With r2SCAN+D3(BJ), we obtain for Hf3SSe5 in R3 a mean atomic volume of 24.7 A^3/atom.